Calculated properties

Formula & Space group & Functional & Result \\
\hline
NiV₂O₄ & Imma, orthorhombic & r²SCAN & formation energy -2.2 eV per atom \\
CsSc₂ThTe₂ & P4/mmm, tetragonal & r²SCAN & calculated band gap 0.0 eV \\